Computed values

compound, case, functional, remark, "ΔE_removal at the most favorable site found, with any ligands drawn from the surface [eV]"
"Ge(100)-(2×1)-H with H–Ge–Ge–H dimers, after uptake of 12.5 O per nm²", "removal of one surface atom as Ge(g), 1.28 nm² supercell", rev-vdW-DF2//r²SCAN+rVV10, "not checked against measurements; a rebuilt layer, which a real surface needn't reach; an upper bound", 5.66